DFT results

rev-vdW-DF2 predicts that Ru(CH3)(CO)2* → Ru(CH3)(CO)* + CO* on Ru(0001) (remark: this method puts whole depositions too far uphill) has a reaction energy (each species adsorbed separately) of -0.21 eV.
HSE06-D3(BJ)//r2SCAN+rVV10 gives the reaction SiH2Cl2 → SiH2Cl* + Cl* (opening one of the surface's Si-Ge bonds) on Si0.5Ge0.5(100)-(2×1):Cl (1 Cl per dimer atom) (1.22 nm² periodic slab model) (remark: not checked against measurements; one random arrangement of the alloy) a reaction energy (from the separated reactants to the adsorbed products) of 1.15 eV.
RPBE//rev-vdW-DF2 predicts that the reaction MoH2Cp2* + O* → MoH2(cyclo[CCHCHCHCH])(Cp)* + OH* on Mo(110) (remark: this method puts whole depositions too far uphill) has a reaction energy (each species adsorbed separately) of -1.28 eV.
r2SCAN+rVV10//rev-vdW-DF2 predicts that the reaction COH* → OH* + C* on Al-terminated Al3Ta(110) (remark: not checked against measurements) has a reaction energy (each species adsorbed separately) of -1.39 eV.
RPBE//rev-vdW-DF2 predicts that the reaction Mo(NH2)Cp2* → MoCp2(NH)* + H* on Mo/N-terminated β-Mo2N(001) (remark: this method puts whole depositions too far uphill; the program warned about an electronic state) has a reaction energy (each species adsorbed separately) of -0.10 eV.
rev-vdW-DF2 gives the reaction Ti(CH3CH(CH3)O)3(CH3C(CH3)O)* → Ti(CH3CH(CH3)O)3* + CH3C(CH3)O* on Al-terminated Al3Ti(110) (remark: this method puts whole depositions too far uphill) a reaction energy (each species adsorbed separately) of 0.56 eV.
RPBE//rev-vdW-DF2 predicts that the reaction CH3C(O)CHCHCHC* → CH2C(O)CHCHCHC* + H* on Rh(211) (remark: not checked against measurements) has a reaction energy (each species adsorbed separately) of 0.35 eV.
r2SCAN+rVV10//rev-vdW-DF2 predicts that N(CH3)3* → CH3N(CH2)CH3* + H* on Al/Sc-terminated Al3Sc(111) (remark: not checked against measurements) has a reaction energy (each species adsorbed separately) of -0.04 eV.
r2SCAN+rVV10//rev-vdW-DF2 gives the reaction Pt(MeCp)(CH2)(CH3)2* → Pt(MeCp)(CH3)2* + CH2* on Pt(111) (remark: this method puts whole depositions too far uphill) a reaction energy (each species adsorbed separately) of -0.60 eV.
optB88-vdW//rev-vdW-DF2 gives the elementary step CH3CH2OH* + * → CH3CHOH* + H* on Co(0001) (remark: not checked against measurements) a reaction energy (each species adsorbed separately) of 0.23 eV.
rev-vdW-DF2 gives chlorine transfer from adsorbed SiCl3 to the Si-terminated (10-11) surface of hexagonal MoSi2 to form adsorbed SiCl2 (remark: not checked against measurements) a reaction energy (each species adsorbed separately) of -0.86 eV.
rev-vdW-DF2//r2SCAN+rVV10 predicts that the reaction BH3(g) → BH2* + H* (dissociative adsorption; BH2 goes to the Sn atom and H to the Ge atom) at the two atoms of one dimer (bare Ge and bare Sn) on clean Ge(001)-2×1 (2.56 nm² cell) (remark: not checked against measurements) has a reaction energy (from the separated reactants to the product) of -0.93 eV.
rev-vdW-DF2//r2SCAN+rVV10 predicts that the reaction [C4H10O3P]* + Ru(tmm)(CO)3 → [C4H10O3P]Ru(tmm)(CO)2* + CO (Ru(tmm)(CO)3 = tricarbonyl(trimethylenemethane)ruthenium) at a full inhibitor layer of butylphosphonic acid (bound by BuPO3H2 + OH* → PC4H10O3* + H2O; 3.3 per nm²), less one molecule per cell, on amorphous HfO2 with 6.7 OH/nm² (1.19 nm² periodic slab model) (remark: not checked against measurements; one patch of a glass that a learned potential made) has a reaction energy (from the separated reactants to the adsorbed products) of 0.77 eV.
rev-vdW-DF2 gives cyclo[CH2CH2CH2CH2CHCH]* → cyclo[CH2CH2CH2CHCHCH]* + H* on Cu(111) (remark: not checked against measurements) a reaction energy (each species adsorbed separately) of 0.53 eV.
optB88-vdW//rev-vdW-DF2 predicts that the reaction HCO* → CO* + H* on Si-terminated CoSi2(111) (remark: not checked against measurements) has a reaction energy (each species adsorbed separately) of -0.53 eV.
rev-vdW-DF2 predicts that the reaction Ru(CH3C(O)CC(CH3)O)(acac)* → Ru(acac)* + CH3C(O)CC(CH3)O* on Al-terminated RuAl(100) (acac: acetylacetonate) (remark: this method puts whole depositions too far uphill) has a reaction energy (each species adsorbed separately) of 0.51 eV.
rev-vdW-DF2//r2SCAN+rVV10 gives the reaction HfCl4 → HfCl4* (between the inhibitors) at a full inhibitor layer of butyl(dimethylamino)dimethylsilane (bound by SiMe2(nBu)(NMe2) → SiC8H20N* + ½ H2; 2.0 per nm²), less one molecule per cell, on bare tungsten(110) (1.48 nm² periodic slab model) (remark: not checked against measurements) a reaction energy (from the separated reactants to the adsorbed products) of -2.49 eV.
RPBE//rev-vdW-DF2 predicts that the formation of NH2* and adsorbed atomic carbon from CNH2* on Al-terminated gamma-TiAl(110) (remark: not checked against measurements) has a reaction energy (each species adsorbed separately) of -0.66 eV.
RPBE//rev-vdW-DF2 predicts that the reaction NH* → H* + N* on Si/Ti-terminated C54-TiSi2(131) (axes a < b < c) (remark: not checked against measurements) has a reaction energy (each species adsorbed separately) of 0.31 eV.
r2SCAN+rVV10 gives the reaction PH3(g) → PH2* + H* (dissociative adsorption; PH2 goes to the Ga atom and H to the Ge atom) at the two atoms of one dimer (bare Ge and bare Ga) on adsorbate-free Ge(001)-(2×1) (2.56 nm² simulation cell) (remark: not checked against measurements) a reaction energy (from the separated reactants to the product) of -1.09 eV.
rev-vdW-DF2 predicts that the reaction Ir(EtCp)(chd)* → Ir(EtCp)* + chd* on Ir(111) (chd: 1,3-cyclohexadiene) (remark: this method puts whole depositions too far uphill) has a reaction energy (each species adsorbed separately) of -3.08 eV.
PBE0-D3(BJ) on r2SCAN+rVV10 geometries predicts that the reaction Si-H + H2 → Si-H + H2 of one molecule with one Si-H bond in hydrogenated amorphous silicon carbonitride (SiCN:H) with 39% H (modelled as Si36N22C28H54) (at one 1.46 Å bond picked for a low product, with the attacked Si bonded to 1 H and 3 N, and the leaving H to 1 Si) (remark: the same calculation in r2SCAN+rVV10 missed its lab check on reaction energies; the glass is a bond-switching model; an exchange, so it measures only a rearrangement of the glass) has a reaction energy (from the free gas and the empty glass, with the by-product removed to the gas, negative if favourable) of -0.38 eV.
optB88-vdW//rev-vdW-DF2 predicts that *SiClF → *SiF + *Cl on Mo5Si3(110) (Si-terminated) (remark: not checked against measurements) has a reaction energy (each species adsorbed separately) of -0.21 eV.
optB88-vdW//rev-vdW-DF2 predicts that adsorbed acetylacetonate decomposing to CH3C(O)CHC(CH2)O* + H* on an Al/Ir-terminated IrAl(110) slab (acac: acetylacetonate) (remark: not checked against measurements) has a reaction energy (each species adsorbed separately) of -0.38 eV.
rev-vdW-DF2//r2SCAN+rVV10 predicts that the reaction O-H* + Hf(NMe2)4 → O-Hf(NMe2)3* + HNMe2 (Hf(NMe2)4 = tetrakis(dimethylamido)hafnium) at a full inhibitor layer of dichlorodimethylsilane (bound by SiMe2Cl2 + H* → SiC2H6Cl* + HCl; 2.8 per nm²), less one molecule per cell, on amorphous SiO2 with 4.1 OH per nm² (1.45 nm² cell) (remark: not checked against measurements; one patch of a glass that a learned potential made; the slab has a lower form) has a reaction energy (from the separated reactants to the adsorbed products) of -1.55 eV and a reaction energy (from the separated reactants to the separated products) of -1.05 eV.
ωB97M-V//r2SCAN+rVV10 gives the etch step F2(g) → F (on a further Si and a further Si) + F (on the site's own Si), with the surface's Si-Si parted (the first reaction of F2 near the Si-Si dimer bond of (*Si)2(*SiH)SiH) on (2×1) Si(100) with H on every dimer atom, one each (in-plane supercell area: 1.18 nm2) (remark: not checked against measurements) a reaction energy (from the separated reactants to the product) of -6.06 eV.
rev-vdW-DF2 predicts that the reaction Al(CH3CH(CH2)CH3)(CH2CHCH2)* → Al(CH2CHCH2)* + CH3CH(CH2)CH3* on Al/Ni-terminated NiAl(110) (remark: this method puts whole depositions too far uphill) has a reaction energy (each species adsorbed separately) of 0.57 eV.
optB88-vdW//rev-vdW-DF2 gives the reaction NiF2* → NiF* + F* on Ni/Si-terminated NiSi(111) (remark: this method puts whole depositions too far uphill; a bond is so stretched that an adsorbate may be little more than its pieces) a reaction energy (each species adsorbed separately) of -1.19 eV.
RPBE//rev-vdW-DF2 predicts that the reaction SiBr3Cl* → SiBr2Cl* + Br* on Si-terminated TaSi2(10-12) (remark: not checked against measurements) has a reaction energy (each species adsorbed separately) of -0.80 eV.
optB88-vdW//r2SCAN+rVV10 predicts that the reaction RuO4 → RuO3* + O* at a full inhibitor layer of trimethoxy(propyl)silane (bound by Si(nPr)(OMe)3 → SiC5H13O2* + CH3O*; 1.7 per nm²) on bare TiN(100) (1.78 nm² cell) (remark: not checked against measurements; other bonds change too) has a reaction energy (from the separated reactants to the adsorbed products) of -10.50 eV.
PBE0-D3(BJ) on r2SCAN+rVV10 geometries gives the reaction Si-N + H2O → Si-OH + H-N of one molecule with one Si-N bond in Si2N2O with an amorphous structure (attack on Si bonded to 4 N, cleaving one typical 1.75 Å bond to N that links 3 Si, at 109° and 121° to that bond) (remark: the same calculation in r2SCAN+rVV10 missed its lab check on reaction energies; a learned potential made the glass; the attacked bond doesn't fully break) a reaction energy (from the free gas and the empty glass, negative if favourable) of 1.09 eV.
r2SCAN+rVV10 predicts that the reaction Si-CH3 + HF → Si-F + CH4 of one molecule with one Si-CH3 bond in Si22C22O33H66 model of organosilicate glass (SiCOH) with a methyl-to-silicon ratio of 1 (one bond chosen for product stability, 1.85 Å long, coordination 3 O + 1 C at the attacked Si and 3 H + 1 Si at the leaving C, angles to the bond at that C 110°, 110°, 113°) (remark: this method missed its lab check on reaction energies; the glass is a bond-switching model) has a reaction energy (from the free gas and the empty glass, with the by-product removed to the gas, negative if favourable) of -1.73 eV.